Compound & System & Theory & Remark & Binding energy (positive if bound) relative to a free H atom and a free F atom (charge +2 before and after) [eV] & Binding energy (positive if bound) relative to a free H atom and a free F atom (Fermi level at the VBM of amorphous InGaZn4O7) [eV] & Binding energy (positive if bound) relative to a free H atom and a free F atom (Fermi level at mid-gap of amorphous InGaZn4O7) [eV] & Binding energy (positive if bound) relative to a free H atom and a free F atom (Fermi level at the CBM of amorphous InGaZn4O7) [eV] \\
\hline
O vacancy decorated with H and F near the interface of amorphous Al2O3 on amorphous InGaZn4O7 & d_int = 0.1 Å (in a-Al2O3, from interface #1) & HSE06 & one site in one model; a nearby site is lower; a lower state of another sort isn't counted; a lower structure may be missing; not checked against measurements & 8.46 & 8.46 & 8.46 & 8.46 \\